PET-OMAD-S (machine-learned potential) gives trigonal AuCu2Br3 in P3m1 a volume per atom of 23.5 Å³/atom.

PBEsol gives trigonal ordered Sn0.5Ge0.5 in P3m1 (under biaxial strain of -2% in the (0001) plane) a strain energy of 7.697 meV/atom and a mean in-plane stress σ∥ (positive = tensile) of -2.159 GPa.